At the r²SCAN level, the bound I–vacancy pair, with the vacancy on the Al site, in tetragonal TiAlN₂ (I4₁/amd, tetragonal) (I next to 6 N and 1 Ti, one Ti atom moved from its own site to a site of Al) (remark: not checked against measurements; the small cell strains the interstitial, raising its energy; the lone vacancy reconstructs, with one Ti atom moved from its own site to a site of Al) shows a binding energy of interstitial iodine to the vacancy excluding ZPE (positive for attraction) of 4.02 eV and an interstitial I–vacancy binding energy including zero-point energy (positive = attractive) of 4.02 eV.